DFT results

[r2SCAN] polar orthorhombic (Pca21) Hf0.5Zr0.5O2 with La on 6.25% of the cation sites and compensating vacancies on 1.56% of the O sites, (001) film at -3% biaxial strain, one quasi-random Hf15Zr15La2O63 cell, lowest unconstrained path found for polarization reversal in 32 formula units (remark: not checked against measurements; the path passes a structure below both polar states): energy barrier for polarization reversal = 24.8 meV per formula unit